DFT results

NbO(PO4) [P4/n] by DD-r2SCANH with spin-orbit coupling -> energy by which the lowest direct gap exceeds the band gap with the DD-r2SCANH functional 0.18 eV
Tl2MgSe2 [P-4m2] by DD-r2SCANH with spin-orbit coupling -> energy by which the lowest direct gap exceeds the band gap with the DD-r2SCANH functional 0.81 eV
CsNbMoO6 [Ima2] by DD-r2SCANH with spin-orbit coupling -> energy by which the lowest direct gap exceeds the band gap with the DD-r2SCANH functional 0.15 eV
Zn2NBr [Pna21] by DD-r2SCANH with spin-orbit coupling -> energy by which the lowest direct gap exceeds the band gap with the DD-r2SCANH functional 0.00 eV
AgI [F-43m] by DD-r2SCANH with spin-orbit coupling -> energy by which the lowest direct gap exceeds the band gap with the DD-r2SCANH functional 0.00 eV
Cs2MoSe4 [Pnma] by DD-r2SCANH with spin-orbit coupling -> energy by which the lowest direct gap exceeds the band gap with the DD-r2SCANH functional 0.00 eV
Gd2S3-type Y2O3 [Pnma] by DD-r2SCANH with spin-orbit coupling -> energy by which the lowest direct gap exceeds the band gap with the DD-r2SCANH functional 0.00 eV
strontiofluorite (SrF2) by DD-r2SCANH with spin-orbit coupling -> energy by which the lowest direct gap exceeds the band gap with the DD-r2SCANH functional 0.05 eV
NaAuS [Cmcm] by DD-r2SCANH with spin-orbit coupling -> energy by which the lowest direct gap exceeds the band gap with the DD-r2SCANH functional 0.29 eV
KCuZrSe3 [Cmmm] by DD-r2SCANH with spin-orbit coupling -> energy by which the lowest direct gap exceeds the band gap with the DD-r2SCANH functional 0.00 eV
NaLaHgSe3 [R3m] by DD-r2SCANH with spin-orbit coupling -> energy by which the lowest direct gap exceeds the band gap with the DD-r2SCANH functional 0.00 eV
CsNa2CuO2 [I4/mmm] by DD-r2SCANH with spin-orbit coupling -> energy by which the lowest direct gap exceeds the band gap with the DD-r2SCANH functional 0.30 eV